First-principles data

[RS-DDH] ZrK2F6 (C2/c, no. 15), point defect V_Zr⁰, 54 atoms per supercell: calculated widest gap in the density of states around E_F = 7.159 eV, calculated energy gap between occupied and unoccupied states = 7.159 eV
[HSE06] CaAgZnSi2 (I-4m2), neutral Si-on-Zn antisite, 25-atom cell, from the pure elements (remark: doubtful: it includes the strain energy of another functional's geometry): E_f = 1.15 eV
[PBEsol+SOC] (100)-oriented GdLiO2 surface (Pnma, no. 62), 11.3 Å thick: maximum local spin moment = 6.732 μB, max. abs. orbital moment on a single atom = 0.021 μB
[r2SCAN] HgZnV6N (I4/mmm, no. 139): formation energy per atom = -0.28 eV atom⁻¹
[mBEEF] Al2Ni3Pt4 (C2/m, no. 12), point defect Co_Pt (next to 4 Al, 4 Ni and 4 Pt), substituted fraction x = 1/16: spin polarization near E_F = -32.89 %, total magnetic moment per cell = 10.56 μB, maximum local spin moment = 1.686 μB
[PBEsol+DMFT] AlCr3Mn2Se8 (R-3m, no. 166), point defect I_Se (next to 3 Cr and 1 Mn), substituted fraction x = 1/16: maximum dynamically screened moment of a d shell in the paramagnetic state = 4.794 μB, largest unscreened (instantaneous) d-shell local moment = 4.817 μB
[r2SCAN] Rb2KOCl (Cmcm): formation energy per atom = -1.55 eV atom⁻¹
[HSE06] (11-20)-oriented GaSb surface (R-3m, no. 166), 8.7 Å thick: electron affinity = 4.01 eV; vs lab value: GaSb (F-43m): electron affinity 4.06 eV (approximate value)
[r2SCAN] kesterite SnCu2BeSe4, point defect Bi_Sn, substituted fraction x = 1/4: unit-cell edge length a = 5.615 Å, c lattice constant = 11.10 Å, ⟨d_NN⟩ (dopant site, 4-fold coordination) = 2.753 Å, relative change in volume per atom = 1.386 %
[r2SCAN] CaBaSi (Pnma, no. 62): unit-cell edge length a = 8.572 Å, unit-cell edge length b = 5.078 Å, c lattice constant = 9.116 Å, mass density = 3.440 g/cm^3, avg. NN distance r_NN = 3.191 Å, shortest interatomic contact = 3.092 Å
[r2SCAN] (100)-oriented Zn2MgSSe2 surface (I-4m2, no. 119), 6.0 Å thick: electron affinity = 3.40 eV
[rev-vdW-DF2] Pd4HfTe5Se5 (P3m1, no. 156), point defect V_Se⁰ (site 1 of 5), pure-element reservoirs, 45-atom supercell: E_f = 1.09 eV
[PBEsol] Hf4NbZn5 (P4/mmm), neutral Nb-on-Zn antisite (site 2 of 3), 40-atom cell: near-Fermi-level density of states (DOS, window half-width ≈ 0.4 eV) = 0.571 states/eV per atom
[PBEsol] GaCrV2O6 (R3, no. 146), point defect Vac_V⁰ (site 2 of 2), pure-element reservoirs, 40-atom supercell: E_f = 2.53 eV
[PBEsol] Ni7Pd (P4/mmm, no. 123): bulk elastic modulus = 225 GPa
[rVV10] AgHS (Aem2, no. 39), 2D sheet, 2 layers thick: electron affinity = 3.57 eV
[PBEsol] SnCu2Cl6, point defect Pd_Cu in a sheet, substituted fraction x = 1/8 (remark: doubtful): workfunction = 5.20 eV
[PBEsol] MgCo2B2 (I4/mmm), Li substituting for Mg, 1 in 5: near-Fermi-level density of states (DOS, window half-width ≈ 0.4 eV) = 0.445 states/eV per atom
[mTASK] CoMo5Ta6 (Immm, no. 71): near-Fermi-level density of states (DOS, window half-width ≈ 0.4 eV) = 0.540 states/eV per atom
[GAM] (100)-oriented SnAu3In surface (Pmmn, no. 59), 11.1 Å thick (remark: doubtful: it includes the strain energy of another functional's geometry): surface formation energy = 0.28 J/m2
[PBEsol] (001)-oriented LaSbO4 surface (C2/c, no. 15), 8.2 Å thick: calculated VBM–CBM gap = 1.98 eV
[MACE-MPA-0 (machine-learned potential)] Pr2BiO2 (I4/mmm), (101) surface, 11.3 Å film: surface formation energy = 0.64 J/m2
[rev-vdW-DF2] WMgO4 (C2/c, no. 15), 2D sheet, 1L nanosheet: m_h* (harmonic average over directions) = 1.038 m_e
[PBEsol] MgInSiN3 (Cc): static dielectric constant ε_0 = 10.2